1. wurtzite aluminum nitride, Al monovacancy paired with a B substitutional on Al (V_Al–B_Al), charge -1, spin 1, about C1 symmetry, nucleus: Al with 4 N at 1.87 to 1.93 Å, 4.72 Å from the atom with the most spin: hybrid DFT (HSE06) (remark: the isotropic part lacks core polarization) principal ²⁷Al hyperfine coupling of smallest magnitude -12.7 MHz, ²⁷Al principal hyperfine constant Aii (middle in magnitude) -14.0 MHz, largest-magnitude principal component of A(²⁷Al) -14.2 MHz
2. trigonal hafnium disulphide (space group P3̄m1), 1T phase, slip plane (0001), shear direction [1̄100], remaining stresses relaxed to zero: r2SCAN+rVV10 (remark: the indices depend on the axes' setting, which may be turned 180° about c from the usual one) strain perpendicular to the slip plane at a shear strain of 17.5% 5.5 %
3. cubic diamond (carbon), S substitutional paired with a B substitutional (S_C–B_C), charge 0, spin 1/2, about Cs symmetry, nucleus: C with 4 C at 1.52 to 1.55 Å, 3.92 Å from the atom with the most spin, mean of 2 alike: DD-PBE0 on HSE06 geometries isotropic HFCC for ¹³C 25.2 MHz, ¹³C anisotropic hyperfine parameter b (A∥ = a + 2b) 1.44 MHz, net spin within the atom's Voronoi cell 0.016 electrons
4. baddeleyite (zirconium dioxide), Mg substitutional on Zr paired with a Cl substitutional on O (Mg_Zr–Cl_O), charge -2, spin 1/2, on the O site with 3 Zr at a mean 2.09 Å, about C1 symmetry, nucleus: Zr with 6 O at 2.12 to 2.29 Å and 1 Cl at 2.48 Å, with the most spin: hybrid DFT (HSE06) net spin within the atom's Voronoi cell 0.365 electrons, PAW-sphere s spin population of the atom 0.025 electrons, d-orbital spin population in the atom's PAW sphere 0.270 electrons
5. cubic trimolybdenum silicide (space group Pm3̄n), one Cl atom captured by the Mo monovacancy, Cl coordinated by 6 Mo and 3 Si: DFT (r2SCAN) d_min(Cl-Mo) 2.37 Å, d_min(Cl-Si) 2.50 Å, Cl–vacancy distance (vacancy on the nearest ideal Mo site) 0.71 Å
6. α-cristobalite SiO2(101) with 4.9 single silanols per nm², band of the C-C stretch of CH bonded to two C and Hf (the lower in wavenumber of 2 such; one mode per cell) at the reacting site before the step O-Hf(C5H5)(NMe2)(OH)* + H2O → O-Hf(C5H5)(OH)2* + HNMe2 (earlier: HfCp(NMe2)3 binds at O-H and loses NMe2 as HNMe2, then H2O replaces the grafted group's NMe2 with OH, releasing HNMe2), 1.6 nm² cell: DFT-PBEsol avg. bond length (stretching bonds) 1.419 Å
7. Cl adatom on Ni-terminated δ-Ni₂Si(100) (b < a < c setting) with 13.4 Si nm⁻² preadsorbed, 1.05 nm² surface supercell: rev-vdW-DF2 (remark: the surface itself rearranges) minimum adsorbate–surface Cl–Si distance 2.09 Å
8. hexagonal niobium disilicide (space group P6₂22), freestanding nanowire (growth direction [0001], diameter 0.48 nm), 8 atoms per unit cell, composition Nb₃Si₅, T = 300 K, transport along the wire axis: PBEsol on rescaled r2SCAN geometries (remark: not checked against measurements; partly reconstructed from the ideal cut; very sensitive to the Fermi level) ballistic conductance Gb 1.02 G₀, specific ballistic conductance Gb/A 0.450 ×10¹⁵ S/m², ballistic conductance per unit area normalised by its bulk value 1.28, conductivity relative to bulk at the same constant relaxation time 0.787